Simulation summary

crystal, symmetry, theory, result
Pd5Si, Cmcm, r2SCAN meta-GGA, average atomic basin volume of palladium from Bader analysis 15.6 Å^3; average atomic basin volume of silicon from Bader analysis 9.7 Å^3
Mg2SnI6, C2/m, r2SCAN+rVV10, average atomic basin volume of magnesium from Bader analysis 6.6 Å^3; average atomic basin volume of tin from Bader analysis 24.6 Å^3; average atomic basin volume of iodine from Bader analysis 48.6 Å^3
Sc4CoPt2, R-3m, r2SCAN meta-GGA, average atomic basin volume of scandium from Bader analysis 11.4 Å^3; average atomic basin volume of cobalt from Bader analysis 18.5 Å^3; average atomic basin volume of platinum from Bader analysis 34.2 Å^3
Ba3CaTe2O9, P-3m1, r2SCAN meta-GGA, average atomic basin volume of barium from Bader analysis 23.4 Å^3; average atomic basin volume of calcium from Bader analysis 10.9 Å^3; average atomic basin volume of tellurium from Bader analysis 10.8 Å^3; average atomic basin volume of oxygen from Bader analysis 14.2 Å^3
Bi3AlTe6, Cmc2_1, r2SCAN+rVV10, average atomic basin volume of bismuth from Bader analysis 27.5 Å^3; average atomic basin volume of aluminum from Bader analysis 8.9 Å^3; average atomic basin volume of tellurium from Bader analysis 41.9 Å^3
Hf3Mn2Ga6, Pmmn, r2SCAN meta-GGA, average atomic basin volume of hafnium from Bader analysis 15.2 Å^3; average atomic basin volume of manganese from Bader analysis 13.6 Å^3; average atomic basin volume of gallium from Bader analysis 18.1 Å^3
C5H11N13O7, P-1, r2SCAN+rVV10, average atomic basin volume of carbon from Bader analysis 5.3 Å^3; average atomic basin volume of hydrogen from Bader analysis 2.3 Å^3; average atomic basin volume of oxygen from Bader analysis 15.4 Å^3; average atomic basin volume of nitrogen from Bader analysis 12.0 Å^3
Ti2CuH2, I4/mmm, r2SCAN meta-GGA, average atomic basin volume of titanium from Bader analysis 10.2 Å^3; average atomic basin volume of copper from Bader analysis 18.2 Å^3; average atomic basin volume of hydrogen from Bader analysis 5.7 Å^3